Calculated properties

We ran HSE06 ΔSCF on r2SCAN+rVV10 geometries on an F atom (bonded to C; one of 3 alike) of intact adsorbed CF3COOH on hydroxylated alpha-phase Al2O3 (0001) with 15.3 × 10¹⁴ bridging OH groups per cm² (surface coverage 0.73 nm⁻²) (remark: not checked against measurements; partly dissociated, with a bond stretched by over 18%) and found that its F 1s binding energy shift relative to F bonded to C in gas-phase CF3COOH is -1.94 eV.